Simulation summary

Crystal  Symmetry  Case  Functional  Remark  Result
Tb2CuGe4O12  P-1  -  DFT-PBE  4f moments left out  largest atomic moment 0.63 μB; magnetisation 0.00 T; lead of parallel spins over the best other order -1 meV per magnetic atom
La3Mn2As2F7  Imm2  transition: Néel  r2SCAN linear response, mean field  -  mean-field Néel temperature by linear response 937 K
cubic Co2MnSe4  Fd-3m  -  r2SCAN+rVV10  -  largest atomic moment 3.99 μB; magnetisation 0.00 T; lead of parallel spins over the best other order -63 meV per magnetic atom
orthorhombic BNTa3  Cmcm  -  r2SCAN+rVV10  -  volume 12 Å³ per atom
tetragonal Co2NiPd  I-4  -  DFT-r2SCAN  -  density 9.87 g/cm³; energy above competing phases 78 meV/atom; cohesive energy 4.50 eV/atom; states at Fermi level 0.92 per eV per atom
orthorhombic Hf3Ni3Sb4  Amm2  -  r2SCAN+rVV10  -  formation energy -0.6 eV per atom
triclinic I2NiSe3  P-1  -  DFT-HSE06  -  theoretical band gap 1.6 eV
orthorhombic Na2O4W  Fddd  -  DFT-r2SCAN  -  net magnetic moment 0.0 μB per atom